Calculated properties

When CuIr2Ta (space group I4/mmm) is calculated with r2SCAN, the density of states N(E) averaged over approximately EF ± 0.4 eV is 0.518 states/eV per atom.
When the (11-20) BiZnSrH surface (space group P3m1) (11.2 Å slab) is calculated with r2SCAN, the calculated min. direct gap is 1.490 eV.
When the neutral V_{Ir} defect (site 1 of 3) in ordered IrGa0.2Al0.8 (space group P4/mmm) (periodic cell with 40 atoms) is calculated with r2SCAN, the average nearest-neighbor outward relaxation at the defect site is -0.122 Å and the maximum host-atom displacement Δr_max is 0.123 Å.
When ordered PtIn1.5Ga0.5 (space group Pn-3m) is calculated with r2SCAN, the mixing energy relative to PtIn2 and PtGa2 in the Fm-3m structure is 45.06 meV per atom.
When Fe3Si4 (space group C2/m) is calculated with PBEsol, the calculated Eg is 0.00 eV.
We ran r2SCAN on BTeS (space group P-1) and found that its conduction-band effective mass is 0.45 m_0.
We ran optB88-vdW on the neutral V_{Ge} defect (site 3 of 7) in SnGe13 (space group Imm2) (Sn-rich case, periodic cell with 28 atoms) (remark: doubtful: it includes the strain energy of another functional's geometry) and found that its ΔEf is 0.87 eV.
When the (10-10) Fe3La2 surface (space group P-3m1) (10.5 Å slab) is calculated with r2SCAN (remark: doubtful: it includes the strain energy of another functional's geometry), the E_surf is 1.35 J m-2.
We ran vdW-DF-C09 on the K_{La} defect in lanthanum stannate pyrochlore (1 out of 8) and found that its M_tot per cell is 1.965 μ_B and its maximum spin magnetic moment on a single atom is 0.228 μ_B.
When Cu3Ti5 (space group Im-3m) is calculated with r2SCAN, the mass per unit volume is 6.044 g/cm³, the mean nearest-neighbour distance is 2.677 Å, the lattice parameter a is 6.182 Å and the mean Cu–neighbor distance (8 nearest neighbors) is 2.677 Å.
We ran HSEsol on the neutral Ag_{Ni} defect (site 1 of 3) in AgNi4La2P3 (space group P-4m2) (periodic cell with 30 atoms) and found that its density of states N(E) averaged over approximately EF ± 0.4 eV is 0.301 states/eV per atom.
When Ag3AsO4 (space group R3c) is calculated with HSE06 (remark: doubtful), the strong-absorption onset (α = 10 μm⁻¹) is 4.347 eV, the reflectance (589 nm) is 10.56 %, the refractive index n (λ = 589 nm) is 1.962, the extinction coefficient at 589 nm is 0.021, the refractive index n (λ = 193 nm) is 2.150 and the extinction coefficient at 193 nm is 0.531.